Calculated properties

Compound  System  Functional  Remark  Result
c-boron arsenide  interstitial N, q = +1, without phonon-carrier scattering  PBEsol (partly with r²SCAN force constants) + T-matrix and Boltzmann transport  the same calculation in r2SCAN missed its lab check on dopants that give free carriers; from a small supercell, whose images affect the defect strongly; rough, as an atom is too loosely held to be harmonic; rough, as its distortion may be an artifact of one k-point  lattice thermal conductivity at 300 K (1e17 defects/cm³) 1230 W/(m K); lattice thermal conductivity at 300 K (1e18 defects/cm³) 1060 W/(m K); lattice thermal conductivity at 300 K (1e19 defects/cm³) 506 W/(m K); lattice thermal conductivity at 300 K (1e20 defects/cm³) 134 W/(m K); lattice thermal conductivity at 300 K (1e21 defects/cm³) 40.8 W/(m K)
CCCHCHCH ring adsorbed on Co/Si-terminated CoSi(100)  -  optB88-vdW//rev-vdW-DF2  the same calculation in rev-vdW-DF2 missed its lab check  formation energy (against CH4(g) and H2(g)) 6.26 eV
Pca2₁ HfO2 with 12.5% B on cation sites, compensated by vacancies on 3.12% of O sites  0 GPa, Hf28B4O62 quasirandom supercell, single configuration  LDA  not checked against measurements  lattice constant a 5.161 Å; lattice constant b 5.035 Å; lattice constant c 4.950 Å
unsupported (110) nanosheet comprising 8 cationic layers of orthorhombic Pca21-Hf0.5Zr0.5O2  spontaneous polarization along c, Hf and Zr on alternating atomic planes, substitutional NH on O sites at 1 per 37 Å² of each surface  HSE06 on r²SCAN+rVV10 geometries  not checked against measurements  surface energy (mean of both faces, relative to the crystal and free NH3 and H2O at 0 K) 2.07 J/m2; energy relative to the bulk monoclinic (P21/c) phase and free NH3 and H2O at 0 K 660.8 meV per cation; energy of the crystal that it was cut from relative to the bulk monoclinic (P21/c) phase 67.1 meV per cation; energy change from the bare film (per O replaced by NH, taking up NH3 and giving off H2O, negative if favorable) 1.098 eV
acetic acid adsorbed on bare wurtzite ZnO(10-10)  coverage 0.75 per nm², reacted: split into C2H3O2 (on Zn) and H (on O), 1 O-H bond opened  ωB97M-V//r²SCAN+rVV10  not checked against measurements  reactive adsorption energy from the gas (negative if exothermic) -2.43 eV
amorphous In-Ga-Zn-O (In:Ga:Zn = 3:1:2)  O atom (bonded to 3 In and 1 Zn; 3.05 Å from the defect) at an O vacancy (charge 0; the missing O was bonded to 2 In and 1 Ga; nearest metals In at 1.7 Å, In at 2.3 Å, Ga at 2.4 Å, Ga at 3.1 Å and Zn at 3.5 Å)  LAK on r²SCAN geometries  such values missed their lab check; a learned potential made the glass; it may ionize in a larger cell  quadrupole coupling C_Q of ¹⁷O -2.40 MHz
amorphous In-Ga-Zn-O (In:Ga:Zn = 2:2:1)  nearest metal to an H on metal at interstitial H (charge -1)  HSE06 ΔSCF on r²SCAN geometries  not checked against measurements; a learned potential made the glass; some sites include a lasting rearrangement of the glass; most sites probably have a lower form  scatter (1σ) of the core-level Ga 2p binding-energy shift (over 10 sites where that is Ga) 0.27 eV; scatter (1σ) of the core-level Zn 2p binding-energy shift (over 7 sites where that is Zn) 0.40 eV
a-In-Zn-O (cation ratio In:Zn = 1:3)  H atom (neighbours Zn at 1.63 Å (which has 3 O), Zn at 1.70 Å (3 O); nearest O at 2.42 and 2.44 Å) at interstitial H (charge 0; as H on metal; nearest metals Zn at 1.6 Å, Zn at 1.7 Å, Zn at 2.8 Å, In at 2.9 Å and Zn at 3.4 Å)  r²SCAN  a learned potential made the glass; the structure isn't a minimum in HSE06; this form is never the stable one in HSE06  net s spin on the atom (in its PAW sphere) 0.079 electrons